The (111) surface of ZnAs2 [P41212] was studied in r2SCAN+rVV10, where its surface energy per unit area equals 0.72 J/m^2.
Within r²SCAN, the (111) surface plane of MgAu2O4 [P21/c, no. 14] is found to have a surface energy per unit area of 1.03 J/m^2.
The (20-21) surface of MoP [P-6m2] was studied in r²SCAN, where its surface energy per unit area equals 2.26 J/m^2.
Within r²SCAN, the (20-1) surface of Li3MgGeP3 [Cc] is found to have a surface energy per unit area of 0.72 J/m^2.
The (100) surface plane of LuHfPt2Sn2 [I-42d, no. 122] was studied in r²SCAN, where its surface energy per unit area equals 1.56 J/m^2.
The (101) surface plane of In2TeS5 [Pnma, no. 62] was studied in r2SCAN+rVV10, where its surface energy per unit area equals 0.36 J/m^2.
The (010) surface plane of columbite-type NiV2O6 was studied in r2SCAN+U, where its surface energy per unit area equals 0.72 J/m^2.
The (103) surface plane of Ca4Sc2Pb2CO [P4/mmm, no. 123] was studied in r²SCAN, where its surface energy per unit area equals 1.12 J/m^2.
Within r²SCAN, the (100) surface plane of InGaTeO6 [P42nm, no. 102] is found to have a surface energy per unit area of 1.24 J/m^2.
Within r²SCAN, the (301) surface plane of LaMg12 [I4/mmm, no. 139] is found to have a surface energy per unit area of 0.88 J/m^2.
Within r²SCAN, the (010) surface of Li2BeF4 [Cmcm] is found to have a surface energy per unit area of 0.36 J/m^2.
Within r²SCAN, the (10-12) surface of SrNiH3 [P63/mmc] (no spin) is found to have a surface energy per unit area of 0.84 J/m^2.